amorphous InGaZnO_x (In/Ga/Zn molar ratio 1/4/1), In atom (bonded to 5 O; 3.93 Å from the defect) at an O vacancy (charge 0; the missing O was bonded to 3 Ga; nearest metals Ga at 1.5 Å, Ga at 1.7 Å, Ga at 2.5 Å, Ga at 3.3 Å and Ga at 3.5 Å)
functional: r²SCAN
remark: such values missed their lab check, which had only other elements; a learned potential made the glass
¹¹⁵In NMR quadrupolar coupling parameter C_Q: 116 MHz
asymmetry parameter of the nuclear quadrupole interaction: 0.81

a-InZnO (In:Zn = 2:1), In atom (bonded to 6 O at 2.10 to 2.32 Å), defect-free quenched configuration #7
functional: r²SCAN with semicore states
remark: such values missed their lab check, which had only other elements; a learned potential made the glass; the sign means little, as η is near 1
¹¹⁵In NMR quadrupolar coupling parameter C_Q: 175 MHz

a-InZnO (In:Zn = 5:1), In atom (bonded to 4 O; 3.74 Å from the defect) at an O vacancy holding one H (charge -1; as H on metal; the missing O was bonded to 3 In; nearest metals In at 1.9 Å, In at 2.0 Å, In at 3.4 Å, In at 3.5 Å and Zn at 3.5 Å)
functional: HSE06 on r²SCAN geometries
remark: such values missed their lab check, which had only other elements; a learned potential made the glass; it may ionize in a larger cell; metals trap two of the electrons, and in HSE06 such forms are almost never as stable as charge +1
¹¹⁵In NMR quadrupolar coupling parameter C_Q: 315 MHz

amorphous InGaZnO_x (In/Ga/Zn molar ratio 3/1/1), In atom (bonded to 6 O; 3.61 Å from the defect) at an O vacancy (charge +2; the missing O was bonded to 4 In; nearest metals In at 2.2 Å, In at 2.6 Å, In at 2.7 Å, In at 3.1 Å and In at 3.6 Å)
functional: HSE06 on r²SCAN geometries
remark: such values missed their lab check, which had only other elements; a learned potential made the glass
¹¹⁵In NMR quadrupolar coupling parameter C_Q: 156 MHz

a-InGaO (In:Ga = 2:1), In atom (neighbours O at 2.12, 2.17, 2.20, 2.23 and 2.48 Å; H at 1.83 Å; nearest metal In at 3.23 Å; 1.83 Å from the defect) at interstitial H (charge -1; as H on metal; nearest metals In at 1.8 Å, In at 2.0 Å, In at 3.0 Å, In at 3.4 Å and Ga at 3.5 Å)
functional: r²SCAN
remark: such values missed their lab check, which had only other elements; a learned potential made the glass; usually not the lowest form at this charge; includes a lasting rearrangement of the glass
¹¹⁵In NMR quadrupolar coupling parameter C_Q: 219 MHz
asymmetry parameter of the nuclear quadrupole interaction: 0.82

amorphous In-Ga oxide (In:Ga = 1:1), In atom (bonded to 6 O; 2.97 Å from the defect) at interstitial H (charge -1; as H on metal; nearest metals Ga at 1.8 Å, In at 1.9 Å, In at 3.0 Å, In at 3.6 Å and In at 3.7 Å)
functional: r²SCAN
remark: such values missed their lab check, which had only other elements; a learned potential made the glass; usually not the lowest form at this charge; includes a lasting rearrangement of the glass
¹¹⁵In NMR quadrupolar coupling parameter C_Q: 247 MHz
asymmetry parameter of the nuclear quadrupole interaction: 0.71

a-InZnO (In:Zn = 1:2), In atom (bonded to 6 O; 2.18 Å from the defect) at an O vacancy holding one H (charge +1; as H on metal; the missing O was bonded to 2 In and 2 Zn; nearest metals Zn at 1.9 Å, In at 2.1 Å, In at 2.2 Å, Zn at 2.7 Å and Zn at 3.4 Å)
functional: r²SCAN
remark: such values missed their lab check, which had only other elements; a learned potential made the glass; includes a lasting rearrangement of the glass
¹¹⁵In NMR quadrupolar coupling parameter C_Q: 169 MHz
asymmetry parameter of the nuclear quadrupole interaction: 0.25

In2O3 in the amorphous state, In atom (bonded to 6 O; 2.53 Å from the defect) at interstitial H (charge -1; as H on metal; nearest metals In at 2.1 Å, In at 2.2 Å, In at 2.4 Å, In at 2.5 Å and In at 3.2 Å)
functional: HSE06 on r²SCAN geometries
remark: such values missed their lab check, which had only other elements; a learned potential made the glass; usually not the lowest form at this charge; includes a lasting rearrangement of the glass
¹¹⁵In NMR quadrupolar coupling parameter C_Q: -329 MHz

amorphous InGaZnO_x (In/Ga/Zn molar ratio 2/1/3), In atom (bonded to 6 O at 2.06 to 2.47 Å), defect-free quenched configuration #6
functional: LAK on r²SCAN geometries
remark: such values missed their lab check, which had only other elements; a learned potential made the glass; the sign means little, as η is near 1
¹¹⁵In NMR quadrupolar coupling parameter C_Q: 357 MHz

amorphous InGaZnO_x (In/Ga/Zn molar ratio 4/1/1), In atom (bonded to 6 O; 3.81 Å from the defect) at interstitial H (charge +1; as a hydroxyl; nearest metals In at 2.6 Å, In at 2.7 Å, In at 2.7 Å, In at 3.0 Å and In at 3.1 Å)
functional: HSE06 on r²SCAN geometries
remark: such values missed their lab check, which had only other elements; a learned potential made the glass
¹¹⁵In NMR quadrupolar coupling parameter C_Q: -211 MHz

amorphous InGaZnO_x (In/Ga/Zn molar ratio 2/3/1), In atom (bonded to 6 O; 3.66 Å from the defect) at an O vacancy holding two H (charge +2; as one H on metal and a hydroxyl; the missing O was bonded to 1 In, 2 Ga and 1 Zn; nearest metals Ga at 1.8 Å, Ga at 2.3 Å, In at 2.4 Å, Zn at 2.8 Å and Ga at 3.4 Å)
functional: HSE06 on r²SCAN geometries
remark: such values missed their lab check, which had only other elements; a learned potential made the glass
¹¹⁵In NMR quadrupolar coupling parameter C_Q: -306 MHz

a-InGaO (In:Ga = 3:1), In atom (bonded to 6 O at 2.06 to 2.59 Å), defect-free quenched configuration #7
functional: r²SCAN with semicore states
remark: such values missed their lab check, which had only other elements; a learned potential made the glass
¹¹⁵In NMR quadrupolar coupling parameter C_Q: -269 MHz

amorphous InGaZnO4 of low density (5.24 g/cm³), In atom (bonded to 5 O; to 6 O without the defect; 2.06 Å from the defect) at an O vacancy with one H 2.5 Å away (charge -1; as H on metal; the missing O was bonded to 2 In and 2 Zn; the metals nearest to the vacant site are In at 1.7 Å, Zn at 1.8 Å, In at 2.1 Å, Zn at 2.3 Å and Ga at 3.4 Å)
functional: HSE06 on r²SCAN geometries
remark: such values missed their lab check, which had only other elements; a learned potential made the glass; it may ionize in a larger cell; metals trap two of the electrons, and in HSE06 such forms are almost never as stable as charge +1
¹¹⁵In NMR quadrupolar coupling parameter C_Q: -233 MHz

amorphous InGaZnO_x (In/Ga/Zn molar ratio 1/2/1), In atom (bonded to 6 O; to 5 O without the defect; 3.57 Å from the defect) at an O vacancy (charge 0; the missing O was bonded to 1 In and 2 Ga; nearest metals Ga at 1.6 Å, In at 1.9 Å, Ga at 2.4 Å, Zn at 2.8 Å and In at 3.6 Å)
functional: HSE06 on r²SCAN geometries
remark: such values missed their lab check, which had only other elements; a learned potential made the glass
¹¹⁵In NMR quadrupolar coupling parameter C_Q: 354 MHz

a-InZnO (In:Zn = 1:5), In atom (bonded to 5 O; 3.51 Å from the defect) at an O vacancy (charge +2; the missing O was bonded to 2 In and 2 Zn; nearest metals In at 2.4 Å, In at 2.5 Å, Zn at 2.6 Å, Zn at 2.6 Å and Zn at 3.4 Å)
functional: HSE06 on r²SCAN geometries
remark: such values missed their lab check, which had only other elements; a learned potential made the glass
¹¹⁵In NMR quadrupolar coupling parameter C_Q: 260 MHz

a-InGaO (In:Ga = 1:5), In atom (bonded to 6 O; 3.95 Å from the defect) at an O vacancy (charge +2; the missing O was bonded to 3 Ga; nearest metals Ga at 1.6 Å, Ga at 2.0 Å, Ga at 2.1 Å, In at 2.9 Å and Ga at 3.6 Å)
functional: r²SCAN
remark: such values missed their lab check, which had only other elements; a learned potential made the glass
¹¹⁵In NMR quadrupolar coupling parameter C_Q: 207 MHz
asymmetry parameter of the nuclear quadrupole interaction: 0.56

amorphous InGaZnO_x (In/Ga/Zn molar ratio 10/1/1), In atom (bonded to 5 O; 2.70 Å from the defect) at an O vacancy (charge +2; the missing O was bonded to 4 In; nearest metals In at 2.1 Å, In at 2.2 Å, In at 2.5 Å, In at 2.7 Å and In at 3.0 Å)
functional: r²SCAN
remark: such values missed their lab check, which had only other elements; a learned potential made the glass; includes a lasting rearrangement of the glass
¹¹⁵In NMR quadrupolar coupling parameter C_Q: 157 MHz
asymmetry parameter of the nuclear quadrupole interaction: 0.45

amorphous InGaZnO_x (In/Ga/Zn molar ratio 1/3/6), In atom (bonded to 5 O at 2.04 to 2.35 Å), defect-free quenched configuration #5
functional: r²SCAN with semicore states
remark: such values missed their lab check, which had only other elements; a learned potential made the glass
¹¹⁵In NMR quadrupolar coupling parameter C_Q: -147 MHz

a-InGaO (In:Ga = 1:2), In atom (bonded to 5 O; 3.82 Å from the defect) at an O vacancy holding one H (charge +1; as H on metal; the missing O was bonded to 2 In and 1 Ga; nearest metals Ga at 1.7 Å, In at 2.1 Å, In at 2.3 Å, Ga at 3.4 Å and Ga at 3.5 Å)
functional: LAK on r²SCAN geometries
remark: such values missed their lab check, which had only other elements; a learned potential made the glass
¹¹⁵In NMR quadrupolar coupling parameter C_Q: 148 MHz

amorphous InGaZnO_x (In/Ga/Zn molar ratio 3/1/2), In atom (bonded to 6 O; 3.86 Å from the defect) at an O vacancy holding one H (charge +1; as H on metal; the missing O was bonded to 1 In and 2 Zn; nearest metals Zn at 1.9 Å, Zn at 2.0 Å, In at 2.1 Å, In at 3.3 Å and Ga at 3.4 Å)
functional: LAK on r²SCAN geometries
remark: such values missed their lab check, which had only other elements; a learned potential made the glass
¹¹⁵In NMR quadrupolar coupling parameter C_Q: -218 MHz

amorphous In-Ga-Zn oxide (In:Ga:Zn = 1:3:2), In atom (bonded to 6 O; 2.78 Å from the defect) at an O vacancy (charge +2; the missing O was bonded to 1 In, 1 Ga and 2 Zn; nearest metals Ga at 1.9 Å, Zn at 2.3 Å, Zn at 2.3 Å, In at 2.8 Å and Zn at 3.4 Å)
functional: LAK on r²SCAN geometries
remark: such values missed their lab check, which had only other elements; a learned potential made the glass
¹¹⁵In NMR quadrupolar coupling parameter C_Q: 267 MHz

a-InZnO (In:Zn = 1:3), In atom (bonded to 5 O; 3.69 Å from the defect) (the higher in coupling of 2 such) at an O vacancy with one H 3.9 Å away (charge -1; as H on metal; the missing O was bonded to 1 In and 3 Zn; the metals nearest to the vacant site are Zn at 1.5 Å, Zn at 1.7 Å, Zn at 1.8 Å, Zn at 2.6 Å and Zn at 2.9 Å)
functional: HSE06 on r²SCAN geometries
remark: such values missed their lab check, which had only other elements; a learned potential made the glass; metals trap two of the electrons, and in HSE06 such forms are almost never as stable as charge +1
¹¹⁵In NMR quadrupolar coupling parameter C_Q: 290 MHz

amorphous InGaZnO_x (In/Ga/Zn molar ratio 3/2/1), In atom (bonded to 4 O; to 6 O without the defect; 3.59 Å from the defect) at an O vacancy holding two H (charge 0; as two H on metals; the missing O was bonded to 2 In and 2 Ga; nearest metals Ga at 1.6 Å, Ga at 1.9 Å, In at 2.9 Å, In at 3.4 Å and In at 3.5 Å)
functional: r²SCAN
remark: such values missed their lab check, which had only other elements; a learned potential made the glass; includes a lasting rearrangement of the glass
¹¹⁵In NMR quadrupolar coupling parameter C_Q: 249 MHz
asymmetry parameter of the nuclear quadrupole interaction: 0.25

amorphous InGaZnO_x (In/Ga/Zn molar ratio 5/1/3), In atom (bonded to 5 O; to 6 O without the defect; 2.74 Å from the defect) at an O vacancy (charge +2; the missing O was bonded to 2 In and 2 Zn; nearest metals Zn at 2.4 Å, In at 2.6 Å, Zn at 2.6 Å, In at 2.7 Å and In at 3.3 Å)
functional: LAK on r²SCAN geometries
remark: such values missed their lab check, which had only other elements; a learned potential made the glass; includes a lasting rearrangement of the glass
¹¹⁵In NMR quadrupolar coupling parameter C_Q: -307 MHz